DFT results

Within r2SCAN, for the best-conducting or the mean polarisation, Cs2SeI4 [I4/mmm] (wavelength: 633, thickness: 10) is found to have an energy ħω_pl of the lowest plasma resonance (highest-conductivity or mean polarisation) of 2.01 eV and an interband onset energy (interband ε₂ = 1, best-conducting or average polarisation) of 5.53 eV.
BeCuIrMg [F-43m] was studied in r²SCAN, where its phonon-limited resistivity at 300 K along the most conductive direction (r2SCAN) equals 7.13 μΩ cm, its ρ_max/ρ_min over crystal directions in r2SCAN equals 1, its phonon-limited resistivity at 77 K from the Ziman formula (r2SCAN) equals 1.17 μΩ cm, its phonon-limited TCR at 300 K equals 0.38 % per K, its Drude momentum relaxation time at T = 300 K calculated with r²SCAN equals 13.5 fs and its Drude plasma frequency calculated with r2SCAN equals 7.14 eV.
ZnCd2Ge3O9 [P-3] was studied in an optimally tuned hybrid (PBE-based), where its tuned fraction of short-range exact exchange equals 25.7 % and its position variance ⟨r²⟩ − ⟨r⟩² of the tuning Wannier function equals 1.00 Å².
CuSi2P3 [Cc] was studied in HSE06+D3, where its total magnetic moment per atom equals 0.00 μB/atom.